| Formula | Space group | System | Method | Result |
|---|---|---|---|---|
| Cs2YScSe4 | #164 | +2.4% isotropic strain within the (11-20) plane | WC | calculated Eg 1.42 eV |
| MoWCoNi2Si4 | #1 | - | r²SCAN+rVV10 | V/N 13.8 A^3/atom |